{"formula": "zirconium trialuminide (Al3Zr)", "sg": "Pm-3m", "case": "nitrogen-vacancy pair (N_i–Va_Al)", "xc": "PBEsol", "remark": "not checked against measurements", "relative formation energy of N (most stable site = 0) under extreme Al-rich conditions, at which a native defect forms at no energy cost [eV]": 0.76, "relative formation energy of N (most stable site = 0) under extreme Zr-rich conditions, at which a native defect forms at no energy cost [eV]": 0.01, "formation energy relative to the most stable N site, at the midpoint of the chemical potential range [eV]": 0.24}